Calculated properties

When the reaction Ni(dmap)2 → Ni(dmap)* + dmap* (Ni(dmap)2 = bis(1-dimethylamino-2-propoxo)nickel) on clean Ru(0001) surface (1.57 nm² supercell) is calculated with r2SCAN+rVV10 (remark: this method missed its lab check on barriers; the adsorbed molecule has a nearly broken bond; the saddle may be that of another motion), the activation energy from the adsorbed state is 0.29 eV. When the reaction O-H* + HfCl4 → O-HfCl3* + HCl on aminated (001) facet of monoclinic HfO₂ with bridge sites occupied by NH₂ at 3.8 groups/nm² and OH at 3.8 groups/nm² (1.06 nm² supercell) is calculated with optB88-vdW//r2SCAN+rVV10 (remark: r2SCAN+rVV10 missed its lab check on barriers; the slab has a lower form), the activation energy from the adsorbed state is 1.11 eV and the energy of the transition state with respect to the separated reactants is -1.04 eV. We ran HSE06-D3(BJ)//r2SCAN+rVV10 on the reaction N-H* + Ru(PhEt)(Et-chd) → N-Ru(Et-chd)(PhEt·H)* (Ru(PhEt)(Et-chd) = (1-ethyl-1,4-cyclohexadiene)(ethylbenzene)ruthenium) on amorphous Si₂N₂O functionalized with NH₂ at 1.7/nm², OH at 3.4/nm² and NH at 3.4/nm² (1.18 nm² supercell) (remark: r2SCAN+rVV10 missed its lab check on barriers; a lower path may exist; crowded by its periodic images; its edge-sharing tetrahedra may be unusually reactive; one patch of a glass that a learned potential made; the slab has a lower form) and found that its activation energy from the adsorbed state is 2.17 eV and its energy of the transition state with respect to the separated reactants is 1.09 eV. We ran r2SCAN+rVV10 on the reaction N-H* + Ru(PhEt)(Et-chd) → N-Ru(PhEt)(Et-chd·H)* (Ru(PhEt)(Et-chd) = (1-ethyl-1,4-cyclohexadiene)(ethylbenzene)ruthenium) on a-Si₃N₄ with 4.3 F/nm² and 4.3 NH/nm² (1.16 nm² supercell) (remark: this method missed its lab check on barriers; a lower path may exist; crowded by its periodic images; its edge-sharing tetrahedra may be unusually reactive; one patch of a glass that a learned potential made; the saddle may be that of another motion; the slab has a lower form) and found that its activation energy from the adsorbed state is 1.70 eV. When the reaction O-H* + RuCp2 → O-Ru(C5H5)* + CpH (RuCp2 = bis(cyclopentadienyl)ruthenium) on amorphous SiO₂ dried to 1.4 free OH per nm², with strained Si atoms exposed (1.45 nm² supercell) is calculated with r2SCAN+rVV10 (remark: this method missed its lab check on barriers; one patch of a glass that a learned potential made; the slab has a lower form), the activation energy from the adsorbed state is 2.03 eV and the energy of the transition state with respect to the separated reactants is 1.19 eV. When the reaction Si2H6 → SiH2(SiH3)* + H* (with one of the surface's OH pulled off it and onto the Si, so that the unit has no bond to the surface) on a-Al₂O₃ (7.2 OH/nm²) (1.11 nm² supercell) is calculated with rev-vdW-DF2//r2SCAN+rVV10 (remark: r2SCAN+rVV10 missed its lab check on barriers; a lower path may exist; includes a surface proton's move; one patch of a glass that a learned potential made; the saddle may be that of another motion; the slab has a lower form), the activation energy from the adsorbed state is 1.43 eV. When the reaction Ru(acac)2(CO)2 → C12H13O6Ru* + H* (by C-H scission; Ru(acac)2(CO)2 = bis(acetylacetonato)dicarbonylruthenium) on clean Pt(111) surface (1.67 nm² supercell) is calculated with r2SCAN+rVV10 (remark: this method missed its lab check on barriers; the adsorbed molecule has a nearly broken bond), the activation energy from the adsorbed state is 0.81 eV. When the reaction Cu(dmap)2 → Cu(dmap)* + dmap* (Cu(dmap)2 = bis(1-dimethylamino-2-propoxo)copper) on clean Cu(111) surface (1.48 nm² supercell) is calculated with RPBE//r2SCAN+rVV10 (remark: r2SCAN+rVV10 missed its lab check on barriers; a higher saddle may lie on the way; a lower, reacted state exists), the activation energy from the adsorbed state is 0.64 eV. We ran r2SCAN+rVV10 on the reaction C6H11* + H2O → C6H12O + H* at a full inhibitor layer of 3-hexyne (bound by hexyne + H* → C6H11*; 2.7 per nm²) on OH-terminated a-MoO₃ (4.1 OH/nm²) as a model for molybdenum native oxide (1.46 nm² supercell) (remark: this method missed its lab check on layers' densities and losses; a higher saddle may lie on the way; an unconfirmed saddle; one patch of a glass that a learned potential made) and found that its activation energy from the adsorbed state is 1.91 eV and its energy of the transition state with respect to the separated reactants is 0.94 eV. We ran optB88-vdW//r2SCAN+rVV10 on the reaction O-H* + HfCp(NMe2)3 → O-Hf(C5H5)(NMe2)2* + HNMe2 (HfCp(NMe2)3 = (cyclopentadienyl)tris(dimethylamido)hafnium) on a-InGaZnO₄ (6.9 OH/nm²) (1.16 nm² supercell) (remark: r2SCAN+rVV10 missed its lab check on barriers; a lower path may exist; one patch of a glass that a learned potential made; the slab has a lower form) and found that its activation energy from the adsorbed state is 1.06 eV and its energy of the transition state with respect to the separated reactants is -1.51 eV. When the reaction Ru(tmm)(CO)3 → Ru(CO)3* + tmm* (Ru(tmm)(CO)3 = tricarbonyl(trimethylenemethane)ruthenium) on bare NiAl(110) (0.92 nm² cell) is calculated with RPBE//r2SCAN+rVV10 (remark: r2SCAN+rVV10 missed its lab check on barriers; a higher saddle may lie on the way; the adsorbed molecule has a nearly broken bond; the saddle covers only part of the step; the saddle may be that of another motion), the activation energy from the adsorbed state is 0.16 eV. When the reaction Ru(acac)2(CO)2 → Ru(acac)(CO)2* + acac* (Ru(acac)2(CO)2 = bis(acetylacetonato)dicarbonylruthenium) on bare Mo(110) (1.54 nm² cell) is calculated with rev-vdW-DF2//r2SCAN+rVV10 (remark: r2SCAN+rVV10 missed its lab check on barriers; a higher saddle may lie on the way; a lower path may exist; a structure isn't fully relaxed; an unconfirmed saddle; the adsorbed molecule has a nearly broken bond; the saddle may be that of another motion), the activation energy from the adsorbed state is 0.05 eV. We ran rev-vdW-DF2//r2SCAN+rVV10 on the reaction [C6H5N]H* + MoO2Cl2 → [C6H5N]MoO2Cl* + HCl at a full inhibitor layer of aniline (bound by aniline → C6H6N* + ½ H2; 3.9 per nm²) on bare cubic-phase TaN(100) with a distortion (1.54 nm² supercell) (remark: not checked against measurements; from a constrained structure, not a true saddle; its electronic state is in doubt; the adsorbed precursor is ionized, so this holds only at about one per cell; the ideal slab's distortion is peculiar to this cell) and found that its activation energy from the adsorbed state is 2.76 eV. We ran r2SCAN+rVV10 on the reaction Ru(tmm)(CO)3 → Ru(tmm)(CO)2* + CO* (Ru(tmm)(CO)3 = tricarbonyl(trimethylenemethane)ruthenium) at a full inhibitor layer of iodoethane (bound by EtI → C2H5* + I*; 1.7 per nm²) on pristine TiN(100) (1.78 nm² supercell) (remark: not checked against measurements; an unconfirmed saddle; its electronic state is in doubt) and found that its activation energy from the adsorbed state is 1.20 eV. We ran HSE06-D3(BJ)//r2SCAN+rVV10 on the reaction Ge-H* + RuO4 → Ge-(RuO4·H)* on hydrogen-passivated Si₀.₅Ge₀.₅(100)-(2×1) surface with a single H on every dimer atom (1.22 nm² supercell) (remark: r2SCAN+rVV10 missed its lab check on barriers; a lower, reacted state exists; one random arrangement of the alloy) and found that its activation energy from the adsorbed state is 0.04 eV. We ran r2SCAN+rVV10 on the reaction C2H5O* + H2 → EtOH + H* at a full inhibitor layer of ethanol (bound by EtOH + OH* → C2H5O* + H2O; 5.7 per nm²) on wurtzite CoO(0001) with 5.7 bridging OH per nm² (a model of cobalt's native oxide) (1.40 nm² cell) (remark: this method missed its lab check on layers' densities and losses; includes a rearrangement of the surface; the reference surface relaxed to a lower form) and found that its activation energy from the adsorbed state is 0.58 eV. When the reaction Ru(C6H6)(chd·H)* + H2 → Ru(chd·H)(H2)* + C6H6 (with the co-reactant's H-H bond parted) on amorphous WO3 with 4.1 OH per nm² (a model of tungsten's native oxide), carrying the product of O-H* + Ru(C6H6)(chd) → O-Ru(C6H6)(chd·H)* (1.46 nm² cell) is calculated with optB88-vdW//r2SCAN+rVV10 (remark: not checked against measurements; a higher saddle may lie on the way; a lower path may exist; an unconfirmed saddle; one patch of a glass that a learned potential made), the activation energy from the adsorbed state is 0.35 eV and the energy of the transition state with respect to the separated reactants is 0.23 eV. When the reaction Mo(cht)(CO)3 → C10H7MoO3* + H* (by C-H scission; Mo(cht)(CO)3 = tricarbonyl(cycloheptatriene)molybdenum) at a full inhibitor layer of butanethiol (bound by BuSH → C4H9S* + ½ H2; 6.1 per nm²) on bare W(110) (1.48 nm² cell) is calculated with optB88-vdW//r2SCAN+rVV10 (remark: not checked against measurements; from a constrained structure, not a true saddle; its electronic state is in doubt; the inhibitors move aside, over an unknown barrier), the activation energy from the adsorbed state is 7.87 eV. When the reaction Si-H* + HfCl4 → Si-Cl* + HfHCl3 on Si(110), with one H on each top Si atom (1.25 nm² cell) is calculated with optB88-vdW//r2SCAN+rVV10 (remark: r2SCAN+rVV10 missed its lab check on barriers), the activation energy from the adsorbed state is 1.36 eV and the energy of the transition state with respect to the separated reactants is 0.87 eV. When the reaction Ru(EtCp)* + H2 → RuH* + EtCpH on AlN(0001), with NH2 on three in four of the top Al atoms and NH3 on the rest, carrying the product of N-H* + Ru(EtCp)(NC4H4) → N-Ru(EtCp)* + pyrrole (1.00 nm² supercell) is calculated with optB88-vdW//r2SCAN+rVV10 (remark: not checked against measurements; a higher saddle may lie on the way; the polar slab has an unscreened field; the precursor's own reaction is doubtful), the activation energy from the adsorbed state is 1.20 eV and the energy of the transition state with respect to the separated reactants is 1.09 eV. When the reaction Mo(CO)6 → Mo(CO)5* + CO on H-passivated Ge(100)-2×1 with each dimer atom bonded to one H (1.28 nm² supercell) is calculated with HSE06-D3(BJ)//r2SCAN+rVV10 (remark: r2SCAN+rVV10 missed its lab check on barriers), the activation energy from the adsorbed state is 1.32 eV and the energy of the transition state with respect to the separated reactants is 0.73 eV. When the reaction MoCl5 → MoCl4* + Cl* at a full inhibitor layer of butanal (bound by butanal → C4H7O* + ½ H2; 6.1 per nm²) on clean Co(0001) surface (1.47 nm² supercell) is calculated with r2SCAN+rVV10 (remark: not checked against measurements; an unconfirmed saddle; the adsorbed precursor is ionized, so this holds only at about one per cell; the inhibitors move aside, over an unknown barrier), the activation energy from the adsorbed state is 2.09 eV. We ran ωB97M-V//r2SCAN+rVV10 on the reaction MoOCl3* + H2 → MoHCl3(OH)* on amorphous Ta₂O₅ with 4.7 OH per nm², carrying the product of O-H* + MoOCl₄ → O-MoOCl₃* + HCl (1.27 nm² supercell) (remark: not checked against measurements; one patch of a glass that a learned potential made; the precursor's own reaction is doubtful; the slab has a lower form) and found that its activation energy from the adsorbed state is 2.10 eV, its energy of the transition state with respect to the separated reactants is 2.01 eV and its annealed-surface reaction energy, separated reactants to adsorbed products is 0.42 eV. We ran RPBE//r2SCAN+rVV10 on the reaction HfCp(OMe)3 → C8H13HfO3* + H* (by C-H scission; HfCp(OMe)3 = (cyclopentadienyl)trimethoxohafnium) on bare C54 TiSi₂(001) surface (1.57 nm² supercell) (remark: r2SCAN+rVV10 missed its lab check on barriers; other bonds change too; the slab has a lower form) and found that its activation energy from the adsorbed state is 1.02 eV and its energy of the transition state with respect to the separated reactants is -0.01 eV. When the reaction C5H7O2* + H* → Hacac at a full inhibitor layer of acetylacetone (enol) (bound by Hacac + OH* → C5H7O2* + H2O; 2.5 per nm²) on disordered RuO2 layer on Ru(0001), with 3.8 OH per nm² (a model of ruthenium's native oxide) (1.57 nm² cell) is calculated with r2SCAN+rVV10 (remark: this method missed its lab check on layers' densities and losses; a higher saddle may lie on the way; a structure isn't fully relaxed; its electronic state is in doubt; one patch of a glass that a learned potential made; other bonds change too), the energy barrier to reaction is 2.30 eV. We ran optB88-vdW//r2SCAN+rVV10 on the reaction Ru(cymene)(chd·H)* + H2 → Ru(chd·H)(H2)* + cymene (with the co-reactant's H-H bond parted) on hydroxylated monoclinic ZrO2(-111), with 4.5 bridging OH per nm², carrying the product of O-H* + Ru(cymene)(chd) → O-Ru(cymene)(chd·H)* (1.33 nm² supercell) (remark: not checked against measurements; a higher saddle may lie on the way; a lower path may exist; the saddle covers only part of the step) and found that its activation energy from the adsorbed state is 0.67 eV and its energy of the transition state with respect to the separated reactants is 0.56 eV. We ran rev-vdW-DF2//r2SCAN+rVV10 on the reaction Mo(NMe2)3* + H2 → MoH(NMe2)2* + HNMe2 on Cu2O(100) with 5.6 bridging OH per nm² (a model of copper's native oxide), carrying the product of O-H* + Mo(NMe2)4 → O-Mo(NMe2)3* + HNMe2 (1.43 nm² supercell) (remark: not checked against measurements; its electronic state is in doubt) and found that its activation energy from the adsorbed state is 1.06 eV and its energy of the transition state with respect to the separated reactants is 1.03 eV.